Calculated properties

Ge1 In1 Sb1 Te4 in No. 160, atomically thin sheet, 1-layer slab by HSE (remark: doubtful: it includes the strain energy of another functional's geometry) => enthalpy of formation -0.2 eV/atom
Mo5 V4 in No. 139 by r²SCAN => enthalpy of formation -0.1 eV/atom
Au7Ag3 in C2/m by MS1 (remark: doubtful: it includes the strain energy of another functional's geometry) => enthalpy of formation 0.0 eV/atom
MgCd2Se2Te in P3m1 by r²SCAN => enthalpy of formation -0.9 eV/atom
As3 Cd2 P1 Sn2 in No. 42 by HSE (remark: doubtful: it includes the strain energy of another functional's geometry) => enthalpy of formation -0.2 eV/atom
Ag3 Pt1 in No. 139 by GGA-PBEsol => enthalpy of formation 0.0 eV/atom
Sn4Pb3GeSe2Te6 in Pm by r²SCAN (remark: doubtful: it includes the strain energy of another functional's geometry) => enthalpy of formation -0.3 eV/atom
Ge5As in C2/m by HSE => enthalpy of formation 0.3 eV/atom
TiPd4 in I4/m by DFT-LDA (remark: doubtful: it includes the strain energy of another functional's geometry) => enthalpy of formation -0.5 eV/atom
Br12 La3 Pu1 in No. 174 by BEEF-vdW (remark: doubtful: it includes the strain energy of another functional's geometry) => enthalpy of formation -2.1 eV/atom
La1 Pd1 Si1 in No. 194 by r²SCAN+rVV10+SOC => enthalpy of formation -1.0 eV/atom
Ba1 Ir1 S6 Sr3 in No. 167 by GGA-PBEsol => enthalpy of formation -1.6 eV/atom
CsInBr2 in C2/c by MACE-MPA-0 (machine-learned potential) (remark: doubtful: it relaxed to a cell whose proportions differ from the given one's by over 8%) => enthalpy of formation -1.4 eV/atom
In1 P1 S3 in No. 71 by GGA-PBEsol => enthalpy of formation -0.3 eV/atom
Cd1 Hg5 Mg4 Te10 in No. 5 by PET-MAD-S 1.6 (machine-learned potential) => enthalpy of formation -0.6 eV/atom
Cd1 S2 Se2 Zn3 in No. 8 by SOGGA (remark: doubtful: it includes the strain energy of another functional's geometry) => enthalpy of formation -0.6 eV/atom
Hf1 Ir6 Ta1 in No. 225 by TM => enthalpy of formation -0.8 eV/atom
Bi2In2Sb2Te9 in Cm, sheet, 1 layer by HSE06+D3(BJ) (remark: doubtful: it includes the strain energy of another functional's geometry) => enthalpy of formation -0.1 eV/atom
Sc4Mn4PbSi3 in I4mm by MACE-MPA-0 (machine-learned potential) => enthalpy of formation -0.4 eV/atom
Br4 Cl4 Mg1 Na4 Zn1 in No. 71 by PBEsol+D3(BJ) (remark: doubtful: it includes the strain energy of another functional's geometry) => enthalpy of formation -1.7 eV/atom
C3 Hf2 V2 in No. 12 by SevenNet-l3i5 (machine-learned potential) => enthalpy of formation -0.7 eV/atom
Ir4Pt4Cu5Ni in P1 by HSE (remark: doubtful: it includes the strain energy of another functional's geometry) => enthalpy of formation 0.0 eV/atom
Co4 Fe5 Pd1 in No. 83 by r²SCAN+rVV10 (remark: doubtful: it includes the strain energy of another functional's geometry) => enthalpy of formation -0.2 eV/atom
Cd3HgMg2O6 in P1 by MACE-MPA-0 (machine-learned potential) => enthalpy of formation -1.6 eV/atom